Simulation summary

[mBEEF] TaSi₂ in P3₂12, Pd-for-Si substitution (Pd_Si), 1 of 18 replaced (remark: doubtful: it includes the strain energy of another functional's geometry): energy of substitution = 0.64 eV
[HSE12] Sn₃Zr₅Si in P6₃/mcm: D(E) averaged from about 0.4 eV below to about 0.4 eV above E_F = 0.414 states/eV per atom
[HSE06] Al₂Cu₂PtIrTi₂ in P4̄m2, neutral missing Pt atom (v_Pt), supercell of 32 atoms: D(E) averaged from about 0.4 eV below to about 0.4 eV above E_F = 0.428 states/eV per atom
[LDA] VMo6 in R-3m, (10-11) surface, 7.5 Å film: D(E) averaged from about 0.2 eV below to about 0.2 eV above E_F = 0.896 states/eV per atom